DFT results

crystal  space group  functional  result
Y2ZnSe  R-3m  r²SCAN  average QTAIM atomic volume of Y 17.1 Å^3; average QTAIM atomic volume of Zn 33.3 Å^3; average QTAIM atomic volume of Se 30.9 Å^3
SrCa2RhIn  #123  r²SCAN  average QTAIM atomic volume of Sr 29.2 Å^3; average QTAIM atomic volume of Ca 18.1 Å^3; average QTAIM atomic volume of Rh 40.1 Å^3; average QTAIM atomic volume of In 46.5 Å^3
LaFe9Al4  #140  r²SCAN  average QTAIM atomic volume of La 21.7 Å^3; average QTAIM atomic volume of Fe 15.7 Å^3; average QTAIM atomic volume of Al 9.8 Å^3
Sc6Bi3Sb2Te  #12  r2SCAN+rVV10  average QTAIM atomic volume of Sc 12.5 Å^3; average QTAIM atomic volume of Bi 39.9 Å^3; average QTAIM atomic volume of Sb 39.1 Å^3; average QTAIM atomic volume of Te 38.5 Å^3
CaYSn2  #26  r²SCAN  average QTAIM atomic volume of Ca 15.3 Å^3; average QTAIM atomic volume of Y 19.6 Å^3; average QTAIM atomic volume of Sn 39.8 Å^3
SrY5Ag6  Cmmm  r²SCAN  average QTAIM atomic volume of Sr 19.3 Å^3; average QTAIM atomic volume of Y 17.6 Å^3; average QTAIM atomic volume of Ag 31.3 Å^3
La3CoAg  Pnma  r²SCAN  average QTAIM atomic volume of La 27.2 Å^3; average QTAIM atomic volume of Co 25.5 Å^3; average QTAIM atomic volume of Ag 34.5 Å^3
Sr2LaIr9  #166  r²SCAN  average QTAIM atomic volume of Sr 16.1 Å^3; average QTAIM atomic volume of La 19.1 Å^3; average QTAIM atomic volume of Ir 19.1 Å^3